Calculations on ordered Hf0.75Zr0.25N (space group Pm-3m) with rev-vdW-DF2 (remark: doubtful: it includes the strain energy of another functional's geometry) yield a formation energy referenced to the Fm-3m phases of HfN and ZrN of 1.806 meV atom⁻¹.